First-principles data

Formula	Symmetry	Case	Method	Heat of formation [eV atom⁻¹]
BiGe₇O₁₅F	P1	NSP calculation	HSE06	-1.6
WRe₂Ge	Fm3̄m	-	r2SCAN	0.2
AuTaS₃	Cmcm	-	r2SCAN	-0.7
Zn23BeS23	P1	-	LDA	-0.8
HfTi₅Bi₂	P4/mmm	-	r2SCAN	-0.1
NaGdI₄	P2/m	-	r2SCAN	-1.6
NaV8S10	Pmm2	-	r2SCAN	-1.3
CuSc₁₅O₂₄	R3̄	-	r2SCAN	-3.6
Mo₂CoAl₃	P6₃/mmc	-	r2SCAN	-0.3
Cs₂TaNiAs₂	P4̄m2	-	r²SCAN+rVV10	-0.5
ZrNbFe₃Rh	R3m	-	r2SCAN	-0.2
CaMnAlO₄	Pnma	-	r2SCAN	-2.8
NiCu	R3̄m	-	r2SCAN	0.0
Er₆PdCl₁₀	P1̄	-	r²SCAN+rVV10	-2.2
Cu₂TiO₃	C2/m	-	r2SCAN	-1.8
NaBiS₂	P4₁2₁2	-	r²SCAN+rVV10	-0.9
SrLaScTiO₆	Pc	-	r²SCAN+U	-3.7
K₄Cu₂Te₂S	I4̄2m	-	r2SCAN	-0.8
V₃W₁₃SnBi	I4mm	-	r2SCAN	0.0
Ca₂Pd₃O₅	Cccm	-	r2SCAN	-1.7
BaIr₂GaAl	P4/nmm	-	r²SCAN+rVV10	-0.7
In2SiO5	C2/c	-	r2SCAN	-2.3
Ca₂TaSbO₇	C2/m	-	r2SCAN	-2.8
MnRhTe₄	P2/c	-	r2SCAN	-0.4